Calculated properties

## ordered Ga₀.₂₅Al₀.₇₅P (P-43m), vanadium at the gallium position, ordered alloy
r2SCAN results
distance from the V atom to its nearest neighbour, P (charge +1): 2.35 Å
displacement of the V atom from the lattice site (charge +1): 0.01 Å
distance from the V atom to its nearest neighbour, P (charge 0): 2.39 Å
displacement of the V atom from the lattice site (charge 0): 0.01 Å
distance from the V atom to its nearest neighbour, P (charge -1): 2.42 Å
displacement of the V atom from the lattice site (charge -1): 0.10 Å